Computed values

We ran DFT (r2SCAN) on incorporated water (one molecule, as H2O or two hydroxyls) in amorphous In-Ga-Zn-O with [In]:[Ga]:[Zn] = 5:1:6 (at a site beside a void where it rests at charge 0 as two hydroxyls, with O bonded to In at 2.18 Å, In at 2.29 Å, In at 2.34 Å, and O bonded to Zn at 1.98 Å, In at 2.18 Å, Fermi level at the conduction band minimum, against water vapour) (remark: a learned potential made the glass; not checked against measurements, and a related check on crystals missed; without dispersion; one site in one model; includes a lasting rearrangement of the glass) and found that its defect formation energy E^f[X^q] for q = 0 is -0.91 eV.
When an interstitial N2 molecule in amorphous In-Ga-Zn oxide (In:Ga:Zn = 2:2:1) (at a site beside a void where it rests at charge 0 as an N2 molecule, with N bonded to Zn at 2.25 Å, and N bonded to no metal, Fermi level at the conduction band minimum, against N2 gas) is calculated with DFT (r2SCAN) (remark: a learned potential made the glass; not checked against measurements; without dispersion; one site in one model; includes a lasting rearrangement of the glass), the defect formation energy E^f[X^q] for q = 0 is 0.73 eV.
We ran rev-vdW-DF2 on atomic H adsorbed on Si-terminated CoSi2(111) precovered with 13.5 Si per nm² (1.12 nm² of surface per periodic cell) (remark: this method missed its lab check on clean surfaces) and found that its reaction energy of formation from gaseous H₂ is -0.39 eV and its change in adsorption energy relative to the clean surface (positive = weaker binding) is -0.04 eV.
We ran RPBE//rev-vdW-DF2 on Si(CH₃)(OH)/Mo(110) (remark: the same calculation in rev-vdW-DF2 missed its lab check) and found that its energy of formation from CH₄(g), SiH₄(g), H₂O(g) and H₂(g) is -1.06 eV.
We ran HISS on fluorine incorporated in place of oxygen in a low-density amorphous InGaZnO₄ network (mass density 4.75 g/cm³) (O site with d(O–Ga) = 1.86 Å and d(O–Zn) = 1.96, 2.00, 2.07 Å in the defect-free cell, ε_F at CBM, μ = ½E(F₂) and ½E(O₂)) (remark: a learned potential made the glass; not checked against measurements; one site in one model) and found that its defect formation energy E^f[X^q] for q = +1 is 0.08 eV and its defect formation energy E^f[X^q] for q = -1 is 0.53 eV.
We ran rev-vdW-DF2 on CH₃CC(O)CCHCHC/Ir(111) (remark: this method missed its lab check) and found that its ΔE_form with CH₄, H₂O and H₂ gases as the energy reference is 7.09 eV.
When CCHCHCHCCHC/Rh(211) is calculated with optB88-vdW//rev-vdW-DF2 (remark: the same calculation in rev-vdW-DF2 missed its lab check), the formation energy (reference species: CH₄(g), H₂(g)) is 6.59 eV.
When CHCHCHCC* on the Ni-terminated δ-Ni₂Si(100) surface (axes b < a < c) is calculated with optB88-vdW//rev-vdW-DF2 (remark: the same calculation in rev-vdW-DF2 missed its lab check), the formation energy (reference species: CH₄(g), H₂(g)) is 6.76 eV.
We ran RPBE//rev-vdW-DF2 on adsorbed CCCC on Al/Sc-terminated Al₃Sc(111) (remark: the same calculation in rev-vdW-DF2 missed its lab check) and found that its formation energy (reference species: CH₄(g), H₂(g)) is 8.10 eV.
When CH₃C(O)CH₂O/Cu(111) is calculated with optB88-vdW//rev-vdW-DF2 (remark: the same calculation in rev-vdW-DF2 missed its lab check), the ΔE_form with CH₄, H₂O and H₂ gases as the energy reference is 3.16 eV.
We ran rev-vdW-DF2 on adsorbed CHCCHCHC on the Al-terminated γ-TiAl(110) surface (remark: this method missed its lab check) and found that its formation energy (reference species: CH₄(g), H₂(g)) is 5.12 eV.
We ran RPBE//rev-vdW-DF2 on Ru(PF₃) adsorbed on the (100) facet of RuAl with Al as the terminating layer (remark: the same calculation in rev-vdW-DF2 missed its lab check) and found that its formation energy taking Ru(s), HF(g), PH₃(g) and H₂(g) as the reference states is -1.44 eV.
When molecular N₂ trapped interstitially in an amorphous In/Ga/Zn oxide, In:Ga:Zn = 1:2:1 (at a site beside a void where it rests at charge 0 as an N2 molecule, with N bonded to In at 2.53 Å, and N bonded to In at 2.50 Å, Fermi level at the conduction band minimum, against N2 gas) is calculated with HISS (remark: a learned potential made the glass; not checked against measurements; without dispersion; one site in one model), the defect formation energy E^f[X^q] for q = 0 is 0.82 eV.
When adsorbed SiCl₂SiCl₃ on NiSi(111) (mixed Ni/Si termination, 2.6 Si/nm² preadsorbed) (1.16 nm² of surface per periodic cell) is calculated with r2SCAN+rVV10//rev-vdW-DF2 (remark: the same calculation in rev-vdW-DF2 missed its lab check on clean surfaces), the ΔE_form with HCl, SiH₄ and H₂ gases as the energy reference is -5.16 eV and the change in adsorption energy relative to the clean surface (positive = weaker binding) is 0.37 eV.
We ran RPBE//rev-vdW-DF2 on CH₂C(O)O/Pt(111) (remark: the same calculation in rev-vdW-DF2 missed its lab check) and found that its ΔE_form with CH₄, H₂O and H₂ gases as the energy reference is 4.44 eV.
We ran DD-PBE0 on interstitial O in amorphous In-Ga-Zn-O with an In:Ga:Zn atomic ratio of 3:1:1 (at a site where it rests at charge 0 as a peroxide ion, with O bonded to In at 2.16 Å, In at 2.19 Å, and O bonded to In at 2.16 Å, In at 2.19 Å, Zn at 2.48 Å, Fermi level at the conduction band minimum, against ½O2) (remark: a learned potential made the glass; not checked against measurements, and a related check on crystals missed; a single hole may be bound too weakly; one site in one model) and found that its defect formation energy E^f[X^q] for q = -1 is 0.04 eV.
When the ring fragment cyclo[CH₂CHCHCHCHCH] bound to the Si-terminated (111) surface of C54-type TiSi₂ is calculated with r2SCAN+rVV10//rev-vdW-DF2 (remark: the same calculation in rev-vdW-DF2 missed its lab check), the formation energy (reference species: CH₄(g), H₂(g)) is 7.01 eV.
We ran rev-vdW-DF2 on Ta(C₂H₄)Cl₄ adsorbed on the (110) facet of Al₃Ta with Al as the terminating layer (remark: this method missed its lab check) and found that its formation energy taking Ta(s), CH₄(g), HCl(g) and H₂(g) as the reference states is -3.48 eV.
We ran HISS on an O vacancy near the interface of HfO2/SiO2 on Si(001) (2.6 Å into the amorphous SiO2 from interface 4, the lower (001) face of Si against SiO2, at a site bonded to 2 Si, Fermi level at the VBM of Si, against O2 molecules) (remark: one site in one model; not converged with the cell's size; not checked against measurements) and found that its E^f (q = +2) is 7.16 eV and its E^f (q = +1) is 6.77 eV.
When a Ge vacancy near the interface of pseudomorphic Si0.5Ge0.5 on Si(001) (3.5 Å into the Si0.5Ge0.5 from interface 1, at a site bonded to 2 Ge + 2 Si, Fermi level at the VBM of Si0.5Ge0.5, against Ge) is calculated with DFT (r2SCAN) (remark: one site in one model; a nearby site is lower; a lower state of another sort isn't counted; not checked against measurements), the E^f (q = 0) is 3.09 eV.
We ran r2SCAN+rVV10//rev-vdW-DF2 on Al(EtCp)Cl adsorbed on Al/Ir-terminated IrAl(110) (remark: the same calculation in rev-vdW-DF2 missed its lab check) and found that its formation energy taking Al(s), CH₄(g), HCl(g) and H₂(g) as the reference states is 2.99 eV.
We ran optB88-vdW//rev-vdW-DF2 on SiClN(CH₃)₂ adsorbed on the Si-terminated (101̄1) surface of hexagonal MoSi₂ (remark: the same calculation in rev-vdW-DF2 missed its lab check) and found that its ΔE_f (references: CH₄(g), NH₃(g), SiH₄(g), HCl(g), H₂(g)) is -0.85 eV.
We ran RPBE//rev-vdW-DF2 on H atom adsorbed on Ru(0001) at an O precoverage of 5.9 nm⁻² (1.02 nm² of surface per periodic cell) (remark: the same calculation in rev-vdW-DF2 missed its lab check on clean surfaces) and found that its reaction energy of formation from gaseous H₂ is -0.17 eV and its change in adsorption energy relative to the clean surface (positive = weaker binding) is 0.30 eV.
We ran RPBE//rev-vdW-DF2 on SiH₂OC(CH₃)(CHC(CH₃)(O)) on CoSi(100), mixed Co/Si termination (remark: the same calculation in rev-vdW-DF2 missed its lab check) and found that its energy of formation from CH₄(g), H₂O(g), SiH₄(g) and H₂(g) is 4.91 eV.